Simulation summary

[transition-state theory on ωB97M(2)//PBE0-D3(BJ)] gas-phase reaction B(NEtMe)3 + HF → BF(NEtMe)2 + HNEtMe (remark: not checked against measurements; the barrier from the reactants' complex may be much higher): log10 of the rate per molecule in s⁻¹ under 100 Pa of the co-reactant (200 °C) = -2.5, log10 of the rate per molecule in s⁻¹ under 100 Pa of the co-reactant (300 °C) = -1.6, log10 of the rate per molecule in s⁻¹ under 100 Pa of the co-reactant (400 °C) = -0.9
[r²SCAN + Boltzmann transport with a constant mean free path] IrBi2 (No. 14), r2SCAN-relaxed structure, b < a < c (remark: this method missed its lab check; without dispersion, so weakly bound layers or chains may lie too far apart; the bands' parts of the mean Hall coefficient nearly cancel, so unequal scattering could change even its sign; so anisotropic that a polycrystal's value can lie far from the mean): apparent carrier density from the size of the mean Hall coefficient at 295 K = 0.318 ×10²² cm⁻³, Hall mobility at 295 K per nm of mean free path = 1.34 cm²/(V s)
[r2SCAN meta-GGA] amorphous gallium zinc oxide with an atomic Ga:Zn ratio of 1:5, Zn atom (neighbours O at 1.92, 2.04, 2.05 and 2.07 Å; nearest metal Zn at 2.84 Å; 3.98 Å from the defect) at an O vacancy (charge +1; the missing O was bonded to 1 Ga and 2 Zn; nearest metals Zn at 1.7 Å, Zn at 1.8 Å, Ga at 2.5 Å, Zn at 2.7 Å and Zn at 2.8 Å) (remark: not checked against measurements; a learned potential made the glass; the isotropic part lacks core polarization; this form is never the stable one in HSE06): isotropic ⁶⁷Zn hyperfine coupling = 9.9 MHz, principal ⁶⁷Zn hyperfine value (smallest in size) = 9.5 MHz, principal ⁶⁷Zn hyperfine value (middle in size) = 9.8 MHz, principal ⁶⁷Zn hyperfine value (largest in size) = 10.3 MHz
[r²SCAN+rVV10] slab model of the orthorhombic Pca21 HfO2 (001) surface (free-standing, 4 cation layers), polar axis [001], positive face: F⁻ added, negative face: O → F, 1 each per 26 Å² (remark: not checked against measurements): mean bond length in cation layer 1 (counted from the polarization's positive face) = 2.058 Å, mean bond length in cation layer 2 (counted from the polarization's positive face) = 2.138 Å, mean bond length in cation layer 3 (counted from the polarization's positive face) = 2.132 Å, mean bond length in cation layer 4 (counted from the polarization's positive face) = 2.086 Å
[HSE06 hybrid DFT] InGaZnO4 (P2/m), Sn on Ga's site next to a vacancy of Ga, Ga and Zn ordered in rows, charge -1, spin 1/2, about C1 symmetry, nucleus: O with 3 In at 2.09 to 2.11 Å, 3.17 Å from the atom with the most spin (remark: this charge is never the stable one): isotropic ¹⁷O hyperfine coupling a = -5.39 MHz, axial ¹⁷O hyperfine coupling b (A∥ = a + 2b) = -4.52 MHz, quadrupole coupling eQVzz/h of ¹⁷O = 3.21 MHz, field-gradient asymmetry η = 0.09, net spin on the atom (in its Voronoi cell) = 0.025 electrons, net s spin on the atom (in its PAW sphere) = 0.001 electrons
[r²SCAN + transition-state theory] V_O in amorphous In-Zn-O (In:Zn = 1:1 at. ratio), structure 7, 162 atoms per cell (remark: a learned potential made the glass; not checked against measurements; corrected for the glass's own relaxation): log10 of the defect's diffusivity in cm²/s (charge +2, at 100 °C) = -18.8, log10 of the defect's diffusivity in cm²/s (charge +2, at 200 °C) = -15.1, log10 of the defect's diffusivity in cm²/s (charge +2, at 300 °C) = -12.7, log10 of the defect's diffusivity in cm²/s (charge +2, at 400 °C) = -11.1
[GGA-PBEsol] the Mo vacancy on Al/Mo-terminated A15 Mo3Al(100), ideal cut, lowest-energy termination (remark: the same calculation in r2SCAN missed its lab check on pure metals' adatoms; a lower path may exist; this ideal face wouldn't be stable in equilibrium): migration barrier (along the faster of two perpendicular surface axes) = 1.49 eV, activation energy of diffusion, formation plus migration (along the faster of two perpendicular surface axes, stoichiometric crystal at 300 °C) = 2.58 eV, migration barrier (along the slower of two perpendicular surface axes) = 2.94 eV, activation energy of diffusion, formation plus migration (along the slower of two perpendicular surface axes, stoichiometric crystal at 300 °C) = 4.02 eV
[r²SCAN+rVV10] hydroxylated monoclinic ZrO2(-111), with 4.5 bridging OH per nm², after replacing 4.5 OH per nm² by Cl, 1.33 nm² cell: shift of the vacuum level from the unmodified surface (against the potential deep in the slab) = 1.58 eV